DFT results

In(001) [I4/mmm]/K2Se(111) [Fm-3m] stack / r²SCAN+rVV10 (remark: this method failed a lab check: work of separation) / W_sep 0.46 J/m2
amorphous SiO2/largely crystalline HfO2 with an oxide layer of Al (dose 3.6×10¹⁴ cations/cm²) / r²SCAN with HSE06's opening (remark: a learned potential made the glass; this method failed its lab check) / theoretical bandgap (slab calculation) 5.025 eV